We ran HSE06+rVV10 on r2SCAN+rVV10 geometries on single Ga atom on free-standing ML 1T-ZrS2 with a top-bottom S vacancy pair at the shortest possible separation (remark: the same calculation in r2SCAN+rVV10 missed its lab check; the empty opening is metastable) and found that its binding energy at the most stable site, relative to the free atom (positive = bound) is 2.35 eV and its energy of the most strongly bound site measured from the adatom state on the pristine sheet is 0.07 eV.

When the substitutional-interstitial Mo-N pair (Mo on the Al site) in Al (#225) (supercell of 108 sites, pair distance 3.50 Å, 2 shared host neighbours, N with 4 neighbouring Al) is calculated with PBEsol on rescaled r2SCAN geometries (remark: not checked against measurements; the interaction reaches far, so further shells and periodic images may matter; may not be converged with the k-mesh), the E_b (positive if bound) is -0.112 eV.

When isolated Cs atom on free-standing monolayer 1H-MoS2 containing a tilt grain boundary of misorientation angle 21.8° made of 5- and 7-membered rings with S-S homoelemental bonds is calculated with rev-vdW-DF2 on r2SCAN+rVV10 geometries (remark: the same calculation in r2SCAN+rVV10 missed its lab check), the binding energy at the most stable site, relative to the free atom (positive = bound) is 2.97 eV, the energy of the transition state for crossing the sheet, with the free atom as zero is 6.46 eV, the energy of the most strongly bound site measured from the adatom state on the pristine sheet is -1.13 eV and the E_TS for penetration vs. adatom on the pristine sheet is 8.31 eV.

When the Mn-Mn pair (Mn on Al's site) in RuAl (Pm-3m) (CsCl type structure, 108-site supercell, 4.23 Å apart, on lattice sites 4.22 Å apart, sharing 2 host neighbours, antiparallel moments) is calculated with RPBE on rescaled r2SCAN geometries (remark: not checked against measurements; the lone Mn would take another site where the host is poor in Ru), the E_b (positive if bound) is 0.002 eV.

We ran r2SCAN on interstitial B paired with interstitial N in Ru (#194) (periodic simulation cell of 96 sites) (remark: not checked against measurements; may not be converged with the cell's size; may not be converged with the k-mesh) and found that its binding energy (most stable structure identified, positive for attraction and negative for repulsion) is 0.029 eV.

We ran PBEsol on rescaled r2SCAN geometries on a pair of Mn atoms, each substituting for Ir, in Ir (#225) (supercell size 108 sites, actual separation 2.73 Å, lattice-site separation 2.72 Å, 4 shared neighboring host atoms, ↑↓ spin configuration) (remark: the same calculation in r2SCAN missed its lab check on indium's pairs in Cu and Ag) and found that its E_b (positive if bound) is -0.066 eV.

We ran PBEsol on rescaled r2SCAN geometries on interstitial C paired with interstitial H in Mo (#229) (108-site cell, d(C–H) = 3.92 Å, 1 host neighbor in common, CN(C–Mo) = 6, CN(H–Mo) = 4) (remark: not checked against measurements; the interaction reaches far, so further shells and periodic images may matter) and found that its E_b (positive if bound) is 0.102 eV.

When single Au atom on suspended 1H-MoS2 monolayer with a nearest opposite-face pair of S vacancies at 4% biaxial tension is calculated with r2SCAN+rVV10 (remark: this method missed its lab check), the binding energy at the most stable site, relative to the free atom (positive = bound) is 3.82 eV, the energy of the transition state for crossing the sheet, with the free atom as zero is -2.78 eV, the energy change on moving one Au atom from the bulk to its most stable site is 0.00 eV, the transition-state energy of through-layer migration, bulk gold as reference is 1.04 eV, the energy of the most strongly bound site measured from the adatom state on the pristine sheet is -2.74 eV and the E_TS for penetration vs. adatom on the pristine sheet is -1.71 eV.